First-principles data

| formula | space group | theory | formation energy [eV per atom] |
|---|---|---|---|
| BaCdAlH | P4/nmm | rev-vdW-DF2 | -0.30 |
| tetragonal BaInMg3 | I4mm | r²SCAN | -0.21 |
| NaTi2N3 | Cmcm | r²SCAN | -1.43 |
| RaBaZnN2 | P4/nmm | r²SCAN+rVV10 | -0.58 |
| monoclinic F4KSeTa | Cc | r²SCAN+rVV10 | -2.87 |
| CsInBr3 | P21/c | r²SCAN+rVV10 | -1.41 |
| trigonal AlAu7Cu2O2Pt | P3m1 | r²SCAN | -0.69 |
| NaReN2 | R3m | r²SCAN | -0.48 |